Calculated properties

With DFT-r2SCAN, we obtain for Re on the W site neighboring H at an interstitial site in 2H-WSe2 (No. 194) (2H polytype, at the measured lattice, charge 0, C2v symmetry, atom: the defect's H, with 2 W as neighbours) a W-H-W angle of 126 degrees.